Computed values

Sr:Hf0.5Zr0.5O2 in the antipolar Pbca phase, 3.12 cation% Sr, with compensating V_O on 1.56% of O sites, zero stress, one Zr16Hf15SrO63 special quasirandom structure (SQS) / DFT-LDA (remark: not checked against measurements) / shortest lattice parameter of the pseudocubic cell 4.973 Å / intermediate axis length of the pseudocubic unit cell 5.043 Å / longest edge of the pseudocubic cell 5.206 Å
polar o-HfO2 with 3.12% of the cations replaced by Mg and 1.56% of the O sites left vacant as compensation, lattice-matched to the polar phase's (111) plane under -1% biaxial strain, own minimum-energy orientation, cation disorder from a single Hf31MgO63 SQS / r2SCAN meta-GGA (remark: not checked against measurements) / shortest lattice parameter of the pseudocubic cell 5.016 Å / intermediate axis length of the pseudocubic unit cell 5.052 Å / longest edge of the pseudocubic cell 5.217 Å
In-Nb co-doped m-Hf0.5Zr0.5O2 (P21/c), 12.5 cat% In and 12.5 cat% Nb, zero stress, one Hf12Zr12In4Nb4O64 special quasirandom structure (SQS) / DFT (PBEsol) (remark: not checked against measurements) / shortest lattice parameter of the pseudocubic cell 5.104 Å / intermediate axis length of the pseudocubic unit cell 5.185 Å / longest edge of the pseudocubic cell 5.281 Å
monoclinic (P21/c) HfO2 with Ba on 3.12% of the cation sites and compensating vacancies on 1.56% of the O sites, clamped to the polar phase's (111) plane at +2% biaxial strain, in its own lowest orientation, one quasi-random Hf31BaO63 cell / r2SCAN meta-GGA (remark: not checked against measurements) / shortest lattice parameter of the pseudocubic cell 4.961 Å / intermediate axis length of the pseudocubic unit cell 5.142 Å / longest edge of the pseudocubic cell 5.320 Å
antipolar orthorhombic (Pbca) Hf0.5Zr0.5O2 with Ga on 6.25% of the cation sites and compensating vacancies on 1.56% of the O sites, clamped to the polar phase's (001) plane at -3% biaxial strain, in its own lowest orientation, one quasi-random Hf15Zr15Ga2O63 cell / DFT-LDA (remark: not checked against measurements) / shortest lattice parameter of the pseudocubic cell 4.836 Å / intermediate axis length of the pseudocubic unit cell 5.030 Å / longest edge of the pseudocubic cell 5.223 Å
P42/nmc HfO2 containing 6.25 cation% Si and non-compensating O vacancies on 1.56% of the O sublattice, zero stress, one Hf30Si2O63 special quasirandom structure (SQS) / HSE06 hybrid DFT (remark: not checked against measurements; the tetragonal cell is distorted, and is tetragonal only on average) / shortest lattice parameter of the pseudocubic cell 5.033 Å / intermediate axis length of the pseudocubic unit cell 5.054 Å / longest edge of the pseudocubic cell 5.193 Å
antipolar orthorhombic (Pbca) ZrO2 with Ba on 3.12% of the cation sites and compensating vacancies on 1.56% of the O sites, clamped to the polar phase's (111) plane at +1% biaxial strain, in its own lowest orientation, one quasi-random Zr31BaO63 cell / DFT (PBEsol) (remark: not checked against measurements) / shortest lattice parameter of the pseudocubic cell 5.064 Å / intermediate axis length of the pseudocubic unit cell 5.123 Å / longest edge of the pseudocubic cell 5.294 Å
non-polar orthorhombic (Pbcn) HfO2 with Sn on 6.25% of the cation sites and uncompensated vacancies on 3.12% of the O sites, stress-free, one quasi-random Hf30Sn2O62 cell / r2SCAN meta-GGA (remark: not checked against measurements) / shortest lattice parameter of the pseudocubic cell 4.905 Å / intermediate axis length of the pseudocubic unit cell 5.218 Å / longest edge of the pseudocubic cell 5.729 Å
polar o-phase of HfO2 (Pca2₁), film constrained in plane to the (101) net of the polar phase, biaxially strained by -2%, in its own energetically favored orientation / DFT (PBEsol) (remark: not checked against measurements) / shortest lattice parameter of the pseudocubic cell 4.917 Å / intermediate axis length of the pseudocubic unit cell 5.035 Å / longest edge of the pseudocubic cell 5.227 Å
tetragonal P42/nmc ZrO2 with La and Ta substituting 12.5% and 12.5% of the cations, respectively, zero stress, one Zr24La4Ta4O64 special quasirandom structure (SQS) / r2SCAN meta-GGA (remark: not checked against measurements) / shortest lattice parameter of the pseudocubic cell 5.172 Å / intermediate axis length of the pseudocubic unit cell 5.182 Å / longest edge of the pseudocubic cell 5.265 Å
tetragonal HfO2 (P42/nmc) in which aluminum takes 12.5% of the metal sites by successively filling neighboring metal planes normal to the polar phase's c axis and is compensated by vacancies at 3.12% of the oxygen positions, relaxed lattice, Hf28Al4O62 simulation cell / HSE06 hybrid DFT (remark: not checked against measurements; the tetragonal cell is distorted, and is tetragonal only on average) / shortest lattice parameter of the pseudocubic cell 5.030 Å / intermediate axis length of the pseudocubic unit cell 5.072 Å / longest edge of the pseudocubic cell 5.211 Å
Si-Ce co-doped m-HfO2 (P21/c), 6.25 cat% Si and 6.25 cat% Ce, zero stress, one Hf28Si2Ce2O64 special quasirandom structure (SQS) / r2SCAN+rVV10 (remark: not checked against measurements) / shortest lattice parameter of the pseudocubic cell 5.115 Å / intermediate axis length of the pseudocubic unit cell 5.118 Å / longest edge of the pseudocubic cell 5.358 Å
antipolar orthorhombic (Pbca) ZrO2 with Fe on 6.25% of the cation sites and compensating vacancies on 1.56% of the O sites, stress-free, one quasi-random Zr30Fe2O63 cell / DFT-LDA (remark: not checked against measurements) / shortest lattice parameter of the pseudocubic cell 4.980 Å / intermediate axis length of the pseudocubic unit cell 5.032 Å / longest edge of the pseudocubic cell 5.190 Å
Mg:HfO2 in the non-polar Pbcn phase, with Mg on 6.25% of cation sites and compensating V_O on 3.12% of O sites, zero stress, one Hf30Mg2O62 special quasirandom structure (SQS) / r2SCAN meta-GGA (remark: not checked against measurements) / shortest lattice parameter of the pseudocubic cell 4.926 Å / intermediate axis length of the pseudocubic unit cell 5.211 Å / longest edge of the pseudocubic cell 5.687 Å
monoclinic P21/c ZrO2 doped with 6.25% Ti on the cation sites, lattice-matched to the polar phase's (001) plane under -1% biaxial strain, own minimum-energy orientation, cation disorder from a single Zr30Ti2O64 SQS / r2SCAN+rVV10 (remark: not checked against measurements) / shortest lattice parameter of the pseudocubic cell 4.990 Å / intermediate axis length of the pseudocubic unit cell 5.212 Å / longest edge of the pseudocubic cell 5.294 Å
monoclinic (P21/c) Hf0.5Zr0.5O2 with Ge on 6.25% of the cation sites, clamped to the polar phase's (001) plane at 0% biaxial strain, in its own lowest orientation, one quasi-random Hf15Zr15Ge2O64 cell / DFT (PBEsol) (remark: not checked against measurements) / shortest lattice parameter of the pseudocubic cell 5.014 Å / intermediate axis length of the pseudocubic unit cell 5.261 Å / longest edge of the pseudocubic cell 5.267 Å